Computed values

- Rh₃Cu intermetallic (#187), (112̄0) slab, 8.0 Å film: HSE12 (remark: doubtful: it includes the strain energy of another functional's geometry) surface energy 2.09 J/m²
- Nb₈Ru intermetallic (#139), (101) slab, 9.2 Å film: GAM (remark: doubtful: it includes the strain energy of another functional's geometry) surface energy 3.10 J/m²
- CaY2Pd (P4/mmm): HSE06 (remark: doubtful) mean Fermi velocity 4.579 10⁵ m/s
- Cu₇P (copper phosphide) (#225), point defect Hᵢ (q = 0), 32-atom cell, Cu-rich: HSE06 (remark: doubtful: it includes the strain energy of another functional's geometry) formation energy 0.51 eV